DFT results

With r2SCAN meta-GGA, we obtain for an O atom (bonded to 1 In and 2 Ga; 2.95 Å from the defect) at interstitial H (charge +1; as a hydroxyl; nearest metals Ga at 2.4 Å, Zn at 2.4 Å, In at 3.1 Å, Ga at 3.3 Å and Ga at 3.3 Å) in InGaZnO₄ in a low-density amorphous state at 5.24 g/cm³ (remark: not checked against measurements; a learned potential made the glass; without the cell's charged background, about 0.2 eV higher per unit of positive charge; with the core hole its sign may differ) an initial-state O 1s binding energy relative to the average for oxygen in the defect-free film of 0.18 eV and an initial-state O 1s core-level shift (CLS) from the same atom's binding energy in the pristine structure of 0.00 eV.